- a C vacancy near the interface of nitrided SiO2 on the polar faces of 4H-SiC, 6.4 Å into the 4H-SiC from interface 1, the Si face, (0001), of 4H-SiC against nitrided SiO2, at a site bonded to 4 Si: DFT-HSE06 (remark: one site in one model; this method missed its lab check) disproportionation energy U_eff for 2 D^q → D^(q+1) + D^(q−1), q = +1 0.07 eV, disproportionation energy U_eff for 2 D^q → D^(q+1) + D^(q−1), q = 0 1.23 eV, disproportionation energy U_eff for 2 D^q → D^(q+1) + D^(q−1), q = -1 0.12 eV
- interstitial H close to the interface of HfO2 on the Ga-terminated (001) surface of GaAs, 0.1 Å into the GaAs from interface 2, the lower cation-terminated (001) face of GaAs against HfO2, bonded to 1 O at charge +1, bonded to 1 Ga + 1 Hf at charge -1: DFT-r2SCAN (remark: one site in one model; the H stays a proton, with its electrons on the stack's own atoms; the same calculation in HSE06 missed its lab check) disproportionation energy U_eff for 2 D^q → D^(q+1) + D^(q−1), q = 0 -0.32 eV
- gallium vacancy near the heterointerface of pseudomorphic Al0.5Ga0.5N grown on GaN(0001), 1.6 Å into the Al0.5Ga0.5N from interface 1, the Ga face, (0001), of GaN against Al0.5Ga0.5N, at a site bonded to 4 N: TASK (remark: one site in one model; the defect moves or rebonds away from this site; a broken-symmetry spin state; the same calculation in HSE06 missed its lab check) disproportionation energy U_eff for 2 D^q → D^(q+1) + D^(q−1), q = +2 -0.77 eV, disproportionation energy U_eff for 2 D^q → D^(q+1) + D^(q−1), q = +1 0.36 eV
- In vacancy close to the interface between Al2O3 and the In-terminated InP(001) surface, 6.5 Å into the InP from interface 1, the upper cation-terminated (001) face of InP against Al2O3, at a site bonded to 4 P: DFT-r2SCAN (remark: one site in one model; the defect moves or rebonds away from this site; the same calculation in HSE06 missed its lab check) disproportionation energy U_eff for 2 D^q → D^(q+1) + D^(q−1), q = -1 -0.43 eV, disproportionation energy U_eff for 2 D^q → D^(q+1) + D^(q−1), q = -2 0.14 eV
- N vacancy near the interface of SiO2 on Si3N4 (model 2), 2.2 Å into the amorphous Si3N4 from interface 2, at a site bonded to 3 Si: TASK (remark: one site in one model; the same calculation in HSE06 missed its lab check) disproportionation energy U_eff for 2 D^q → D^(q+1) + D^(q−1), q = 0 -0.38 eV, disproportionation energy U_eff for 2 D^q → D^(q+1) + D^(q−1), q = -1 2.11 eV
- near-interface Ge vacancy in GeO2/Ge(001), 3.5 Å into the Ge from interface 1, at a site bonded to 4 Ge: DFT-r2SCAN (remark: one site in one model; a nearby site is lower; a lower state of another sort isn't counted; not converged with the cell's size; the same calculation in HSE06 missed its lab check) disproportionation energy U_eff for 2 D^q → D^(q+1) + D^(q−1), q = 0 0.24 eV, disproportionation energy U_eff for 2 D^q → D^(q+1) + D^(q−1), q = -1 0.30 eV, disproportionation energy U_eff for 2 D^q → D^(q+1) + D^(q−1), q = -2 0.51 eV
- O interstitial near the HfSiO4–Si(001) interface, 0.5 Å into the Si from interface 2, the lower (001) face of Si against HfSiO4, bonded to 3 Si at charge +2, bonded to 2 Si at charge -2: DFT-HSE06 (remark: one site in one model; its rebonding leaves an atom further out short of a bond; this method missed its lab check) disproportionation energy U_eff for 2 D^q → D^(q+1) + D^(q−1), q = -1 -2.80 eV
- near-interface O vacancy at the nitrided SiO2/Si(001) interface, 0.9 Å into the Si from interface 1, at a site bonded to 2 Si: DFT-HSE06 (remark: one site in one model; this method missed its lab check) disproportionation energy U_eff for 2 D^q → D^(q+1) + D^(q−1), q = -1 -1.47 eV